Calculated properties

Formula, Symmetry, Case, Functional, Result
Sc2Ir2O7, Fd-3m, (110) surface, r2SCAN meta-GGA, surface energy γ 1.77 J m-2
orthorhombic Y2Rh2Ga, Immm, -, r2SCAN meta-GGA, mean atomic volume 19.9 Å³/atom
tetragonal Zn3P2S8, P-4n2, -, r2SCAN+rVV10, bulk modulus K 44 GPa
monoclinic Tl2ThTe3(011) surface, C2/m, -, r2SCAN meta-GGA, surface energy γ 0.29 J m-2